Calculations on an O vacancy with added S near the interface of amorphous HfO2 on amorphous InGaZn4O7 (0.2 Å into the amorphous HfO2 from interface 1) with HISS (remark: one site in one model; a metastable level in HSE06; the passivant doesn't stay bonded at the defect; the defect moves or rebonds away from this site; includes a wider rearrangement of the stack; an unsure charge correction; its depth differs with its charge; the same calculation in HSE06 missed its lab check) yield a defect level (+6/+5) above E_V of a-InGaZn4O7 of 3.31 eV.